[r2SCAN] Zn2CaAs2 [P-3m1, #164], (0001)-oriented surface, top layer Zn, then As, from the bulk band edges: ionization potential = 4.5 eV
[r2SCAN] AlPd2 [Pnma, #62], (1 0 0)-oriented surface, top layer Pd, then Pd and Al: displacement of surface palladium atoms away from the middle of the slab = -0.16 Å
[r2SCAN] LiCuVO4 [Imma], Cu and Li on each other's sites, charge: 0: close anti-site pair energy = 0.24 eV
[r2SCAN+rVV10] C18H30CdN4O6S2 [P-1], (110) surface, ending in H (out of C3H) over H, H (out of CNH), C (out of CH), H, half a plane of H, H (out of CH), CN (out of CNH), CH, 2 H, OH3, 3 C (out of C3H) and C: E_surf = 0.2 J m-2
[r2SCAN] Co2VGa [Fm-3m], (100) surface, ending in half a plane of Co over VGa: displacement of surface cobalt atoms away from the middle of the slab = -0.15 Å
[r2SCAN] Rh3Si4 [Pnma, #62], (0 1 1)-oriented surface, top layer Si, then RhSi: displacement of surface silicon atoms away from the middle of the slab = -0.29 Å
[r2SCAN with HSE06 band edges] Ca3B2N4 [Pnnm, #58], carbon on the nitrogen site (C_N), site 4g at 0.08 0.75 0: ε(+/0) − Ev = 0.63 eV, Ec − ε(+/0) = 2.94 eV, ε(0/−) − Ev = 1.40 eV, Ec − ε(0/−) = 2.17 eV
[r2SCAN with HSE06 band edges] Nb2O5 [P1, #1], oxygen vacancy (V_O), site 1a at 0.86 0.31 0.41, in the growth that favours it most (remark: further charges may be stable): formation energy E_f of the defect with charge +2 for a Fermi level at the top of the valence band = -3.31 eV, formation energy E_f of the defect with charge +1 for a Fermi level at the top of the valence band = -1.07 eV
[r2SCAN with HSE06 band edges] BaZr(BO3)2 [R-3], interstitial H: ε(+/−) − Ev = 3.58 eV, Ec − ε(+/−) = 2.48 eV
[DD-RSH-CAM] BaSb2B2O7 [R32, #155], tellurium on the antimony site (Te_Sb): ε(+/0) − Ev = 3.81 eV, Ec − ε(+/0) = 0.72 eV, ε(0/−) − Ev = 3.97 eV, Ec − ε(0/−) = 0.56 eV
[r2SCAN] Ni7Co2 [P-31m, #162], (10-10)-oriented surface, top layer half a layer of Ni, then CoNi2: E_surf = 2.6 J m-2
[r2SCAN] Ni4Co3 [I4/mmm, #139], (1 0 1)-oriented surface, top layer Ni, then Co, Ni, Co, Ni and Co: E_surf = 2.6 J m-2
[r2SCAN+rVV10 with HSE06 band edges] Rb2Pd3Se4 [Fddd], Pd on Rb's site (remark: further charges may be stable): ZPL of the conduction-band-to-defect transition (initial charge state 0) = 0.92 eV, Franck-Condon shift dFC for capture of an electron by a center of charge 0 = 0.11 eV, vertical emission energy for radiative electron capture by the 0 state = 0.81 eV, PL FWHM (300 K, electron capture, initial charge 0) = 0.18 eV
[r2SCAN] Er2Ni2In [Cmmm], (110) surface, ending in Er over Ni: azimuthally averaged tensile surface stress = 1.4 N/m
[r2SCAN+U] CeNbO4 [C2/c], (11-1) surface, ending in O over Ce: atom-projected moment m of the Ce atoms closest to the surface = 0.93 μB
[r2SCAN] Mn5SiB2 [I4/mcm, #140], (1 1 0)-oriented surface, top layer 2 Mn, then Mn2Si2: work function Φ = 4.3 eV